formula & space group & case & functional & N(E) within ~0.2 eV of E_F [states/eV per atom] \\
\hline
tetragonal Hf2CoGe2(100) surface & #127 & 9.3 Å slab & r2SCAN+rVV10 & 0.376 \\